Computed values

Compound; Symmetry; Case; Theory; Remark; Formation energy [eV]
Pt₃Ni₅GeSi₃; Pm; neutral antisite germanium on the silicon sublattice (next to 6 Ni and 3 Pt), 24-atom supercell, referenced to the pure elements; r2SCAN+rVV10; -; 0.77
Si2GeSn; I212121; neutral Ge-on-Si antisite (next to 2 Ge and 2 Si), 32-atom cell, from the pure elements; HSE; doubtful: it includes the strain energy of another functional's geometry; -0.05
InAl₅P₆; C222; neutral interstitial phosphorus, 24-atom supercell, referenced to the pure elements; HSE; doubtful: it includes the strain energy of another functional's geometry; 3.64
PtCuAl₂; Fm-3m; neutral platinum vacancy defect, 32-atom supercell, referenced to the pure elements; HSE; doubtful: it includes the strain energy of another functional's geometry; 3.40
Ta₂WMoP₄; P-6m2; neutral phosphorus vacancy defect (next to 3 Mo and 3 Ta), 32-atom supercell, referenced to the pure elements; r2SCAN+D3(BJ); doubtful: it includes the strain energy of another functional's geometry; 4.18
VW2TaS8; P3m1; neutral S vacancy (site 2 of 8), 36-atom cell, from the pure elements; MS-B86bl; doubtful: it includes the strain energy of another functional's geometry; 0.87
In₅AlAs₃Sb₃; Pm; neutral indium vacancy defect (site 1 of 5), 24-atom supercell, referenced to the pure elements; r²SCAN; doubtful; 2.92
K2NaInP2; C2/c; neutral P interstitial, 24-atom cell, from the pure elements; DFT-LDA; doubtful: it includes the strain energy of another functional's geometry; 0.81